{"formula": "aminated (001)-oriented monoclinic HfO2 with surface densities of 3.8 nm⁻² for bridging NH2 and 3.8 nm⁻² for bridging OH", "case": "surface Hf atom (bonded to 6 O, and to F of the adsorbate; 1.6 Å below the adsorbate-free surface's top heavy atom) beside reacted WF6 (split into F5H2NW (with NH2 from the slab, on Hf and O) and F (on Hf)), coverage 0.95 per nm²", "xc": "r2SCAN on r2SCAN+rVV10 geometries", "remark": "the surface is metastable, as it has a lower form; other products may be lower", "atoms-in-molecules (AIM) charge on Hf in the ground state [e]": 2.69, "Hf Bader charge (core-hole state, incl. hole charge) [e]": 2.85}
{"formula": "an extra Hf atom in amorphous Ta40W35Si25", "case": "relaxed from the largest voids, mean over sites", "xc": "r2SCAN", "remark": "a learned potential made the glass", "Bader charge of Hf at the saddle point of the lowest-barrier hop [e]": 1.04, "Bader volume of Hf at the transition state of the easiest hop [Å3]": 14.5, "magnetic moment of Hf at the saddle point of the lowest-barrier hop [μB]": 0, "nearest-neighbor distance of Hf at the saddle point of the lowest-barrier hop [Å]": 2.55}
{"formula": "TiN", "sg": "Fm-3m, cubic", "case": "Hf diffusing by the vacancy mechanism, on Ti's site, paired with a vacancy of Ti", "xc": "r2SCAN", "Bader charge of Hf in the lowest-energy configuration [e]": 2.21, "magnetic moment of Hf in the lowest-energy state [μB]": 0, "defect-induced volume change upon relaxation, lowest-energy state [Å3]": 2.0, "minimum Hf-N distance in the ground state [Å]": 2.12}
{"formula": "ordered Hf0.5Zr0.5O2", "sg": "Pc, monoclinic", "case": "substitutional Ga on the Hf site paired with an O-site vacancy (Ga(Hf)–V(O)), polar orthorhombic phase, Hf and Zr in alternate (001) planes, charge -3, on the O site with 2 Hf at 2.04 to 2.14 Å and 1 Zr at 2.17 Å, atom: Hf with 6 O at 2.06 to 2.40 Å and 1 Ga at 2.81 Å, 2.1 Å from the defect", "xc": "r2SCAN", "QTAIM atomic charge of Hf in the ground state [e]": 2.40, "shift in the QTAIM atomic charge of Hf from its value in the defect-free crystal [e]": -0.27}
{"formula": "an extra Hf atom in amorphous WSi2", "case": "relaxed from the largest voids, mean over sites", "xc": "r2SCAN", "remark": "a learned potential made the glass", "q_Bader(Hf) at the energy minimum [e]": 1.49, "volume of the Bader basin of Hf at its resting site [Å3]": 13.2, "Hf magnetic moment at the energy minimum [μB]": 0, "shortest Hf–X distance (X = any atom), relaxed geometry [Å]": 2.63}
{"formula": "Ta5N6", "sg": "P6_3/mcm, hexagonal", "case": "added Hf atom, having taken the site of one Ta, which it pushed off", "xc": "r2SCAN", "net Bader charge of hafnium [e]": 2.33, "atomic magnetic moment of hafnium [μB]": 0, "Ω_rel [Å3]": 10.8, "shortest hafnium-nitrogen distance [Å]": 2.10}
{"formula": "alpha-quartz GeO2", "case": "substitutional Hf on the Ge site paired with substitutional Si on the Ge site (Hf(Ge)–Si(Ge)), charge 0, atom: Hf with 4 O at 1.94 Å, part of the defect", "xc": "r2SCAN", "QTAIM atomic charge of Hf in the ground state [e]": 2.59}
{"formula": "wurtzite AlN", "sg": "P63mc", "case": "Ge on Al's site next to Hf on Al's site, charge 0, atom: Hf with 4 N at 2.00 to 2.11 Å, part of the defect", "xc": "r2SCAN", "QTAIM atomic charge of Hf in the ground state [e]": 2.22}
{"formula": "Ti3SiC2", "sg": "P63/mmc", "case": "Hf migration by the vacancy mechanism, on Si's site, paired with a vacancy of Si", "xc": "r2SCAN", "QB(Hf, TS) from Bader charge analysis [e]": 0.04, "magnetic moment of Hf at the transition state [μB]": 0, "transition-state relaxation volume [Å3]": 7.7, "minimum Hf-Ti distance at the transition state [Å]": 2.53, "minimum Hf-Si distance at the transition state [Å]": 2.62, "minimum Hf-C distance at the transition state [Å]": 3.25}
{"formula": "clean Co(0001) surface", "case": "Hf atom (bonded to 4 I, and to 3 Co of the surface) of intact adsorbed HfI4, coverage 1.19 per nm²", "xc": "r2SCAN on r2SCAN+rVV10 geometries", "atoms-in-molecules (AIM) charge on Hf in the ground state [e]": 1.59, "Hf Bader charge (core-hole state, incl. hole charge) [e]": 1.15, "local spin moment ms(Hf) in the ground state [μB]": -0.64, "m_spin at the Hf site (core hole present) [μB]": -1.07, "ΔN_Bader of the adsorbate (core-hole state minus ground state, overestimates charge transfer)": 1.26}
{"formula": "m-ZrO2", "case": "substitutional Hf on the Zr site paired with substitutional La on the Zr site (Hf(Zr)–La(Zr)), charge -1, atom: Hf with 7 O at 2.06 to 2.21 Å, part of the defect", "xc": "r2SCAN", "QTAIM atomic charge of Hf in the ground state [e]": 2.65}
{"formula": "ScAl", "sg": "Pm-3m", "case": "Hf migration by the vacancy mechanism, on Sc's site, paired with a vacancy of Sc", "xc": "r2SCAN", "QB(Hf, TS) from Bader charge analysis [e]": 0.65, "magnetic moment of Hf at the transition state [μB]": 0, "transition-state relaxation volume [Å3]": -2.6, "minimum Hf-Al distance at the transition state [Å]": 2.71}
{"formula": "HfSiO4", "sg": "I4_1/amd, tetragonal", "case": "Hf-site vacancy paired with an O-site vacancy (V(Hf)–V(O)), charge 0, atom: Hf with 7 O at 1.97 to 2.22 Å, 3.7 Å from the defect", "xc": "r2SCAN", "QTAIM atomic charge of Hf in the ground state [e]": 2.71, "shift in the QTAIM atomic charge of Hf from its value in the defect-free crystal [e]": -0.03}